Q: What does ωB97M-V//ωB97X-D3(BJ) give for the prereaction complex for MoOCl₄(g) + HOSiH₂OSiH₂OH(g) → MoO(OSiH₂OSiH₂OH)Cl₃(g) + HCl(g) (singlet; path: proton relay through the neighboring OH; second reactant: a molecular model of a pair of neighbouring silanols; surface modeled: silica) (remark: not checked against measurements)?
A: The enthalpy at 298 K relative to the separated reactants is -69.2 kJ/mol.

Q: What does PW6B95-D3(BJ)//ωB97X-D3(BJ) give for the reactant complex of the gas-phase abstraction Ru(cymene)(tmm) + H → Ru(cyclo[C(CH(CH2)(CH3))CHCHC(CH3)CHCH])(tmm) + H2 (doublet; cymene: p-cymene, tmm: trimethylenemethane) (remark: not checked against measurements)?
A: The enthalpy at 298 K relative to the separated reactants is -1.4 kJ/mol.